DFT results

* SrWO4 (P2/c), +3% uniaxial strain along [001]: GGA-PBEsol volume 13.9 Å³ per atom
* ScSbS (P4/nmm), +3% uniaxial strain along [001]: PET-OMat-S (machine-learned potential) E_strained − E_unstrained 7.394 meV atom⁻¹, uniaxial stress (tension positive) 3.576 GPa
* BaCaSn2O6 (P4/mmm): r²SCAN ΔHf -2.43 eV/atom
* hexagonal Gd2O3 (P-3m1): HSE06+BSE (remark: doubtful: the k-points may have missed a band edge, or a crossing of bands) photon energy of the first optically allowed exciton resonance 5.330 eV
* HfSn2S4Se2 (P-3m1): B3PW91 calculated electronic band gap 1.94 eV
* Cu2NiSn (P4/mmm), -3% uniaxial strain along [110]: HSE frequency of the lowest Γ-point optical mode (negative values denote imaginary frequencies) 116.1 cm-1
* Sc2TaNbN4O2 (Pm): LAK reciprocal of the direction-averaged inverse hole effective mass 1.140 m0
* IrCu4Ag4 (I4/mmm): r²SCAN N(E) within ~0.2 eV of EF 0.369 states/eV per atom